PBE0-D3(BJ) run on the gas-phase reaction Ga(MeCp) → Ga + MeCp finished: minimum Ga-C distance to the leaving ligand in the reactant = 2.404 Å, longest Ga-C bond length to the leaving ligand in the reactant = 2.429 Å, sum of Wiberg-Mayer bond orders to the leaving ligand = 1.29, Bader fragment charge of the leaving ligand before dissociation = -0.49 e, bond snapping energy (electronic, unrelaxed fragments) = 368 kJ/mol
r²SCAN+rVV10 run on wurtzite AlN(0001) film sandwiched between two Nb(110) electrodes under short-circuit boundary conditions, 8 cation planes thick, bcc Nb strained to fit the film, abrupt single-domain model, at the interface that the polarization points away from (remark: not checked against measurements) finished: N(film)–Nb(electrode) contacts per unit interface area = 16.5 per nm², shortest contact distance between film N and electrode Nb atoms = 2.11 Å, average N(film)–Nb(electrode) contact distance = 2.31 Å, Al(film)–Nb(electrode) contacts per unit interface area = 34.5 per nm², shortest contact distance between film Al and electrode Nb atoms = 2.84 Å, average Al(film)–Nb(electrode) contact distance = 3.16 Å
r2SCAN meta-GGA run on polar orthorhombic (Pca21) Hf0.5Zr0.5O2 with Ge on 9.38% of the cation sites, stress-free, one quasi-random Zr15Hf14Ge3O64 cell, uniform polarization reversal with oxygen crossing the cation planes, through Pbcm (remark: not checked against measurements) finished: polarisation switching barrier = 193.9 meV per formula unit, energy of the switched state relative to the initial state, with the dopant sites unchanged = -1.4 meV per formula unit, P_s along c (ΔP/2) = 84.6 μC/cm²
B3LYP-D4/C-PCM with no outer waters run on [MoO₂(C₄H₄O₅)(H₂O)₂](aq), distorted octahedral, singlet, ligand bound by 1 alcohol O and 1 carboxyl O, protonated at carboxyl O; ligand, in any protonation state: L-malate finished: internuclear distance between the most positively charged H and the O bonded to it = 0.974 Å, zero point energy E_ZP = 381.9 kJ/mol, Mo coordination number = 6
ωB97M-V//ωB97X-D3(BJ) run on gas-phase reaction HfI4 + Si(OOH)(OSiH3)3 → Hf(OOSi(OSiH3)3)I3 + HI, second reactant: a molecular model of a hydroperoxide; surface modeled: silica (remark: not checked against measurements; the new group bends back onto the metal, which a surface may not allow) finished: enthalpy change of the reaction at 298 K = -56.1 kJ/mol, reaction Gibbs energy Δ_rG at 100 °C and 1 bar = -31.7 kJ/mol, reaction Gibbs energy Δ_rG at 200 °C and 1 bar = -26.1 kJ/mol, reaction Gibbs energy Δ_rG at 300 °C and 1 bar = -20.7 kJ/mol, reaction Gibbs energy Δ_rG at 400 °C and 1 bar = -15.6 kJ/mol
r2SCAN meta-GGA run on non-crystalline In–Ga–Zn oxide with [In]:[Ga]:[Zn] = 4:1:1, In atom (bonded to 6 O; to 5 O without the defect; 2.72 Å from the defect) at interstitial H (charge +1; as a hydroxyl; nearest metals In at 2.7 Å, In at 2.7 Å, In at 2.8 Å, In at 3.0 Å and In at 3.1 Å) (remark: such values missed their lab check, which had only other elements; a learned potential made the glass; the structure isn't a minimum in HSE06; includes a lasting rearrangement of the glass; the sign means little, as η is near 1) finished: quadrupole coupling constant C_Q of ¹¹⁵In = -101 MHz, quadrupole asymmetry parameter η = 0.96
PBE0-D3(BJ)/SMD//B3LYP-D4 with 12 explicit outer waters run on reaction of [Ga(H₂O)₆]³⁺ with HS⁻ in water to give [Ga(HS)(H₂O)₅]²⁺ and H₂O, ligand, in any protonation state: sulfide (remark: the same calculation in ωB97M-V/SMD missed its lab check; the method's mean absolute error on like measurements is 2.2 log units) finished: decadic logarithm of the complexation constant at 25 °C = 5.3
optB88-vdW//r²SCAN+rVV10 run on dried a-SiO₂ with strained, exposed Si sites and 1.4 free OH/nm², (cyclopentadienyl)tris(dimethylamido)hafnium adsorbed, 1.45 nm² of surface per supercell (remark: not checked against measurements; one patch of a glass that a learned potential made; the adsorbed molecule has a nearly broken bond; the slab has a lower form) finished: E_ads of the molecule (negative = bound) = -3.57 eV
r²SCAN+rVV10 run on AlN (wurtzite), La content 16.7% of all cation sites, La in alternate (0001) layers only, monodomain state, Al₄₀La₈N₄₈ cell at its equilibrium lattice parameters (remark: not checked against measurements) finished: piezoelectric coefficient e33 = 1.11 C m⁻², piezoelectric coefficient e31 = -0.48 C m⁻², piezoelectric coefficient e15 = -0.57 C m⁻², piezoelectric stress constant e31,f of a clamped thin film = -0.83 C m⁻²
ωB97M-V//r²SCAN+rVV10 run on AlMe3 adsorbed on bare hexagonal La2O3(0001), coverage 0.83 × 10¹⁴ cm⁻², molecular state (remark: not checked against measurements) finished: energy of adsorption from one-half of an isolated hexamethyldialuminum molecule = -2.08 eV
transition-state theory with Eckart tunneling on ωB97M-V//ωB97X-D3(BJ) run on gas-phase reaction CH3CH2SH + Si(NH2)(OSiH3)3 → NH3 + Si(OSiH3)3(SCH2CH3), second reactant: a molecular model of an amino group on oxide; surface modeled: silicon oxynitride (remark: not checked against measurements) finished: log10 of the bimolecular rate constant in cm³/(molecule·s) at 100 °C (high-pressure limit) = -31.8, log10 of the bimolecular rate constant in cm³/(molecule·s) at 200 °C (high-pressure limit) = -28.8, log10 of the bimolecular rate constant in cm³/(molecule·s) at 300 °C (high-pressure limit) = -26.7, log10 of the bimolecular rate constant in cm³/(molecule·s) at 400 °C (high-pressure limit) = -25.3
HSE06 hybrid DFT run on SiO2 on Si(001) (model 2), Si atom (bonded to 1 H at 1.48 Å, 2 O at 1.64 to 1.65 Å and 1 Si at 2.45 Å; 0.9 Å into the amorphous SiO2 from the interface) in a stack (remark: one small model of the interface) finished: ground-state IAO charge of Si = 1.17 e